DFT (r2SCAN) predicts that Ir3Fe3Cu2 (Cmmm) (-2.4% biaxial strain in the (001) plane) has a density of states within about 0.2 eV of the Fermi energy of 0.670 states/eV per atom, a spin polarisation near the Fermi level of -13.30 % and a largest single-site spin moment (m_max) of 2.995 Bohr magnetons. PBEsol+DMFT gives Pd7Pb (Fm-3m) (on the lattice of Ag7Pb) a highest long-lived on-site d-electron moment in the paramagnetic (PM) phase of 0.110 Bohr magnetons, a largest equal-time local magnetic moment of any d shell of 0.710 Bohr magnetons and a quasi-particle mass in units of the bare band mass of 1.180. hybrid DFT (HSE06) gives HNZr (P4/nmm) a theoretical E_gap of 0.88 eV. vdW-DF-cx predicts that dihafnium nitride (I4_1/amd) (on the lattice of Ti2N) has a density of states within about 0.2 eV of the Fermi energy of 0.384 states/eV per atom. r²SCAN+D3(BJ) predicts that NbS3Se3TiZr (R3) has a formation energy of -1.39 eV/atom. BEEF-vdW predicts that Al7PAs4Sb2 (R3m) has an average electron effective mass of 0.15 m₀. DFT (PBEsol) predicts that Co2Hf2InIr2Sn (P-4m2) has an optical reflectivity at a wavelength of 589 nm of 49.05 %, a refractive index at a wavelength of 589 nm of 4.052, an extinction coefficient κ (λ = 589 nm) of 2.508, a refractive index at a wavelength of 193 nm of 1.801 and an extinction coefficient κ (λ = 193 nm) of 2.269. SevenNet-0 (machine-learned potential) predicts that Br2ClCs2Hg2I3 (Pm) (+0.8% uniaxial strain along [001]) (remark: doubtful: it relaxed to a cell whose proportions differ from the given one's by over 8%) has an E_strain of 0.014 meV atom⁻¹ and a stress along the uniaxial loading direction (positive for tension) of 0.014 GPa. DFT (PBEsol) gives GaIn7P5Sb3 (R3m) (+1.5% biaxial strain in the (0001) plane) a mean atomic volume of 28.5 Å^3/atom. rSCAN gives AgF3K2 (P-3m1) an average electron effective mass of 0.71 m₀. SevenNet-l3i5 (machine-learned potential) predicts that Ti3MoSi4 (Pm) has a mean atomic volume of 14.7 Å^3/atom. DFT (PBEsol) predicts that K2O (R-3m) has a theoretical minimum direct energy gap of 0.972 eV.